Simulation summary

## (20-1) monoclinic GaHf6N3 surface in P21/m, No. 11
r2SCAN results
adsorption energy of the undissociated H2 molecule with the r²SCAN meta-GGA: -0.39 eV

## NaAgSc2O4 in P-3m1
r²SCAN+rVV10 results
splitting between the lowest and next conduction bands at the conduction band minimum: 1.68 eV
smallest separation ΔE_min to the next band for near-edge hole states: 1.00 eV
hole effective mass in the lightest direction: 1.89 m₀
splitting between the spin-up and spin-down valence band maxima: 0.00 eV
vertical energy spacing from the valence band edge to the next band below: 1.24 eV